Simulation summary

* chlorargyrite (AgCl): r²SCAN theoretical density 5.58 g cm⁻³, energy above the lowest-energy combination of other phases -57 meV per atom; vs measured: density = 5.56 g/cm³ (face centered cubic)
* LiLuO2 (space group Pbca): r²SCAN theoretical density 7.66 g cm⁻³, energy above the lowest-energy combination of other phases 29 meV per atom, crystal binding energy relative to isolated atoms 6.05 eV per atom
* WRu8Pt (space group Amm2): r²SCAN theoretical density 14.22 g cm⁻³, energy above the lowest-energy combination of other phases 21 meV per atom, crystal binding energy relative to isolated atoms 6.44 eV per atom, DOS at E_F 0.75 per eV per atom
* tetragonal strontium bismuth oxide (Sr₄Bi₂O) (space group I4/mmm), non-spin-polarized: r²SCAN theoretical density 5.88 g cm⁻³, crystal binding energy relative to isolated atoms 3.80 eV per atom